First-principles data

An ordered monolayer of the thiol C12H26S (R-SH → RS* + ½ H2, R = dodecyl) on bare Cu(111) (5.21 molecules per nm², 2 per cell) was studied in rev-vdW-DF2 (remark: not checked against measurements; without the metal adatoms that real thiolates bind), where its reaction energy per molecule (from the uncoated surface and the gas, negative if favourable) equals -2.05 eV and its reaction energy per area (from the uncoated surface and the gas, negative if favourable) equals -10.6 eV/nm².